Calculated properties

Compound, Space group, Case, Method, Remark, Result
In2GaP3, Pmn21, "neutral Ga-site vacancy (V_{Ga}), 24-atom cell, from the pure elements", HSE06 hybrid DFT, doubtful: it includes the strain energy of another functional's geometry, formation enthalpy 4.3 eV
Ni2AuCu8, -, "(001) slab, about 11 Å thick (on the ordered crystal's own axes), with Li for the outermost Cu", r2SCAN meta-GGA, -, electronic density of states near the Fermi level (within about 0.2 eV) 0.446 states/eV per atom
Cs3ReO4, Imm2, "substitutional F impurity at the O site (F_{O}) (5-fold site), 1 in 16", r2SCAN meta-GGA, -, total spin magnetic moment of the cell 1 μ_B; largest local spin magnetic moment μ_spin 0.428 μ_B
Ga2AlP2Sb, Cm, "(010) slab, 4.0 Å film", MACE-MPA-0+D3(BJ) (machine-learned potential), -, specific surface energy 0.8 J m-2